monoclinic Li8Mn3Ge4O15 [Cm], transition: Néel | HSE06 fit to orders | Curie–Weiss temperature Θ_CW from a spin-model fit to HSE06 energies of magnetic orders: -1011 K